LAK with a full core hole on r²SCAN geometries predicts that an O atom (neighbours Ga at 1.85 Å (which has 4 O), Ga at 1.89 Å (4 O), Ga at 2.05 Å (5 O); 2.8 Å from the defect) at an O vacancy (charge +2; the missing O was bonded to 1 In and 2 Ga; nearest metals In at 2.1 Å, Ga at 2.2 Å, Ga at 2.4 Å, Ga at 3.0 Å and Ga at 3.7 Å) in indium gallium oxide (amorphous, 1 In per 2 Ga) (broadening = 1 eV, energy calibrated to expt. ZnO peak) (remark: such values missed their lab check; a learned potential made the glass; includes a lasting rearrangement of the glass) has a X-ray absorption onset E_onset at the O K edge (0.25 Mb criterion) of 532.14 eV, a centroid energy of the O K-edge absorption spectrum between 528 and 548 eV of 538.89 eV, a position of the 1st of 4 absorption peaks at the O K edge of 534.5 eV, an energy of the 2nd of 4 peaks in the O K-edge XANES of 539.7 eV, a hν at O K-edge XAS peak 3 of 4 of 541.4 eV and an O K-edge XANES peak energy (peak 4 of 4) of 547.0 eV.
harmonic transition-state theory on optB88-vdW//rev-vdW-DF2 predicts that the conversion of adsorbed CH2CHCHCH and adsorbed oxygen into adsorbed CH2CHCCH and adsorbed OH on Ir(100) (remark: the same calculation in rev-vdW-DF2 missed its lab check on barriers) has a base-10 logarithm of the per-site forward rate constant in s⁻¹ at 200 °C and unit coverages of -0.2, a base-10 logarithm of the per-site forward rate constant in s⁻¹ at 300 °C and unit coverages of 2.2, a base-10 logarithm of the per-site forward rate constant in s⁻¹ at 400 °C and unit coverages of 3.8 and a log10 of the backward rate constant in site⁻¹ s⁻¹ at 300 °C and unit coverages of -0.6.
HSE06 gives a substitutional nitrogen impurity at the oxygen site adjacent to a substitutional lithium impurity at the zinc site in monoclinic InGaZnO4 (P2/m, no. 10) (cation-ordered cell, O site with 2 Ga + 2 Zn neighbours and average bond length 2.03 Å, M = 1 μB at charge -1, M = 0 μB at charge -2) (remark: the pair isn't bound at some charges) a ΔQ (-1/-2) of 5.83 amu^½ Å and a ΔR_max between charge states -1 and -2 of 0.48 Å.
LDA gives rock-salt SrO with 1 Ba for Sr in 16 formula units (stress-free, space group Im-3m, pseudocubic axes a ≤ b ≤ c) (remark: the same calculation in r2SCAN+rVV10 missed its lab check) a frequency of the soft mode polarized along a of 192 1/cm, a frequency of the soft mode polarized along b of 192 1/cm, a soft-mode frequency along the c axis of 192 1/cm, a soft-mode share of the a-axis lattice permittivity of 0.29, a soft-mode fraction of the ionic dielectric constant along b of 0.29 and a proportion of the ionic dielectric response along c arising from the soft phonon of 0.29.